Computed values

r2SCAN meta-GGA predicts that monoclinic intermetallic Ba3Zn4Ga2 in C2/m has a plasma frequency of 3.07 eV, a √⟨v_F²⟩ of 3.69 ×10⁵ m/s, a ρ0 × λ of 22.7 ×10⁻¹⁶ Ω m², a plasma frequency along the direction where it is lowest of 1.74 eV, a largest intraband plasma frequency of 3.64 eV and a product of resistivity and electron mean free path along the most favourable axis of 15.8 ×10⁻¹⁶ Ω m².
r2SCAN meta-GGA predicts that orthorhombic yttrium zirconium cobalt boride (YZrCo8B2) in Cmmm has a plasma frequency of 1.99 eV, a √⟨v_F²⟩ of 1.57 ×10⁵ m/s, a ρ0 × λ of 21.4 ×10⁻¹⁶ Ω m², a plasma frequency along the direction where it is lowest of 1.83 eV, a largest intraband plasma frequency of 2.20 eV and a product of resistivity and electron mean free path along the most favourable axis of 17.3 ×10⁻¹⁶ Ω m².
r2SCAN meta-GGA predicts that tetragonal intermetallic Ru3RhAl4 in P4/mmm has a plasma frequency of 6.16 eV, a √⟨v_F²⟩ of 5.47 ×10⁵ m/s, a ρ0 × λ of 8.45 ×10⁻¹⁶ Ω m², a plasma frequency along the direction where it is lowest of 4.71 eV, a largest intraband plasma frequency of 6.78 eV and a product of resistivity and electron mean free path along the most favourable axis of 6.88 ×10⁻¹⁶ Ω m².
r2SCAN meta-GGA predicts that orthorhombic intermetallic CrFe2Zn in Cmmm has a plasma frequency of 4.82 eV, a √⟨v_F²⟩ of 4.19 ×10⁵ m/s, a ρ0 × λ of 9.75 ×10⁻¹⁶ Ω m², a plasma frequency along the direction where it is lowest of 4.05 eV, a largest intraband plasma frequency of 5.18 eV and a product of resistivity and electron mean free path along the most favourable axis of 7.86 ×10⁻¹⁶ Ω m².
r2SCAN meta-GGA predicts that MnTa4C2S4 in P2/m has a plasma frequency of 3.61 eV, a √⟨v_F²⟩ of 5.55 ×10⁵ m/s, a ρ0 × λ of 22.3 ×10⁻¹⁶ Ω m², a plasma frequency along the direction where it is lowest of 1.40 eV, a largest intraband plasma frequency of 4.43 eV and a product of resistivity and electron mean free path along the most favourable axis of 15.5 ×10⁻¹⁶ Ω m².
r2SCAN meta-GGA predicts that Au4InSnBi2 in Imma has a plasma frequency of 7.27 eV, a √⟨v_F²⟩ of 10.5 ×10⁵ m/s, a ρ0 × λ of 10.4 ×10⁻¹⁶ Ω m², a plasma frequency along the direction where it is lowest of 7.01 eV, a largest intraband plasma frequency of 7.51 eV and a product of resistivity and electron mean free path along the most favourable axis of 9.72 ×10⁻¹⁶ Ω m².
r2SCAN meta-GGA gives tetragonal intermetallic CrNiPd2 in P4/mmm a plasma frequency of 4.88 eV, a √⟨v_F²⟩ of 3.60 ×10⁵ m/s, a ρ0 × λ of 8.23 ×10⁻¹⁶ Ω m², a plasma frequency along the direction where it is lowest of 4.71 eV, a largest intraband plasma frequency of 4.96 eV and a product of resistivity and electron mean free path along the most favourable axis of 7.86 ×10⁻¹⁶ Ω m².
r2SCAN meta-GGA gives triclinic intermetallic UNpGa in P-1 a plasma frequency of 2.00 eV, a √⟨v_F²⟩ of 1.61 ×10⁵ m/s, a ρ0 × λ of 21.7 ×10⁻¹⁶ Ω m², a plasma frequency along the direction where it is lowest of 1.59 eV, a largest intraband plasma frequency of 2.39 eV and a product of resistivity and electron mean free path along the most favourable axis of 16.1 ×10⁻¹⁶ Ω m².
r2SCAN meta-GGA predicts that monoclinic intermetallic Ba2Ag2Ga3 in C2/m has a plasma frequency of 3.42 eV, a √⟨v_F²⟩ of 4.76 ×10⁵ m/s, a ρ0 × λ of 21.4 ×10⁻¹⁶ Ω m², a plasma frequency along the direction where it is lowest of 3.11 eV, a largest intraband plasma frequency of 3.84 eV and a product of resistivity and electron mean free path along the most favourable axis of 17.6 ×10⁻¹⁶ Ω m².
r2SCAN+rVV10 predicts that rhombohedral thorium iridium bromide (Th2IrBr2) in R-3m has a plasma frequency of 2.41 eV, a √⟨v_F²⟩ of 3.49 ×10⁵ m/s, a ρ0 × λ of 29.9 ×10⁻¹⁶ Ω m², a plasma frequency along the direction where it is lowest of 0.44 eV, a largest intraband plasma frequency of 2.94 eV and a product of resistivity and electron mean free path along the most favourable axis of 20.2 ×10⁻¹⁶ Ω m².
r2SCAN meta-GGA predicts that orthorhombic yttrium iron germanide (Y3Fe2Ge3) in Cmcm has a plasma frequency of 1.80 eV, a √⟨v_F²⟩ of 2.29 ×10⁵ m/s, a ρ0 × λ of 37.0 ×10⁻¹⁶ Ω m², a plasma frequency along the direction where it is lowest of 0.78 eV, a largest intraband plasma frequency of 2.21 eV and a product of resistivity and electron mean free path along the most favourable axis of 24.8 ×10⁻¹⁶ Ω m².
r2SCAN+rVV10 predicts that KAgZrTeSe2 in P21/m has a plasma frequency of 0.21 eV, a √⟨v_F²⟩ of 1.59 ×10⁵ m/s, a plasma frequency along the direction where it is lowest of 0.10 eV, a largest intraband plasma frequency of 0.31 eV and a product of resistivity and electron mean free path along the most favourable axis of 965 ×10⁻¹⁶ Ω m².